crystal, space group, case, theory, remark, isotropic ¹⁴N hyperfine coupling a [MHz], axial ¹⁴N hyperfine coupling b (A∥ = a + 2b) [MHz]
wurtzite AlN, P63mc, "Ge on Al's site next to interstitial N, charge +1, spin 1/2, about Cs symmetry, nucleus: N with 1 N at 1.34 Å and 3 Al at 1.85 to 2.22 Å, part of the defect, 1.34 Å from the atom with the most spin", r2SCAN on HSE06 geometries, in a test radical the isotropic part was over 25% off the all-electron value, 13.6, 16.0